Simulation summary

When a vacancy of O at the 180° domain wall on (010) in polar orthorhombic (Pca21) ZrO2 (with the tetragonal pattern kept and the polar layers in register, charge 0, defect at (0.25, 0.25, 0.25) of the non-polar parent's cell, 4-fold O site, one defect per 54 Å² of wall, wall moving with oxygen staying in its cation tetrahedron) is calculated with r2SCAN+rVV10 (remark: not checked against measurements), the domain-wall step barrier through the defect, easier direction is 0.127 eV, the barrier to the wall stepping through the defect in the less favorable direction is 0.127 eV, the maximum cumulative energy rise as the domain wall passes the defect, easier direction is 0.165 eV, the overall migration barrier of the domain wall past the defect in the harder direction is 0.167 eV and the domain-wall motion barrier without the defect, for the same wall area is 0.096 eV.
We ran PBEsol on r2SCAN+rVV10 geometries on Y in place of Ga at the 180° domain wall on (11-20) in wurtzite GaN (the armchair inversion boundary, charge 0, one defect per 114 Å² of wall, wall moving held flat) (remark: not checked against measurements) and found that its domain-wall step barrier through the defect, easier direction is 1.910 eV, its barrier to the wall stepping through the defect in the less favorable direction is 1.911 eV, its maximum cumulative energy rise as the domain wall passes the defect, easier direction is 2.318 eV, its overall migration barrier of the domain wall past the defect in the harder direction is 2.318 eV and its domain-wall motion barrier without the defect, for the same wall area is 2.176 eV.
When Zr substituting for Al at the 180° domain wall on (21-30) in wurtzite AlN (IDB* inversion domain boundary, kinks every 2½ unit cells, wall step by motion of these kinks, defect charge +1, 1 defect per 123 Å² of wall) is calculated with r2SCAN+rVV10 (remark: not checked against measurements; uncorrected for its images' field, which can attract the wall), the domain-wall step barrier through the defect, easier direction is 1.009 eV, the barrier to the wall stepping through the defect in the less favorable direction is 1.018 eV, the maximum cumulative energy rise as the domain wall passes the defect, easier direction is 1.584 eV and the overall migration barrier of the domain wall past the defect in the harder direction is 1.584 eV.
We ran r2SCAN+rVV10 on F in place of O at the 180° domain wall on (100) in tetragonal BaTiO3 (with a and b clamped to SrTiO3, charge +1, defect at (0.5, 0.5, 0) of the non-polar parent's cell, one defect per 65 Å² of wall, wall moving held flat) (remark: not checked against measurements; the defect partly reverses its neighbours; uncorrected for its images' field, which can attract the wall) and found that its domain-wall step barrier through the defect, easier direction is 0.157 eV, its barrier to the wall stepping through the defect in the less favorable direction is 0.157 eV, its maximum cumulative energy rise as the domain wall passes the defect, easier direction is 0.352 eV and its overall migration barrier of the domain wall past the defect in the harder direction is 0.352 eV.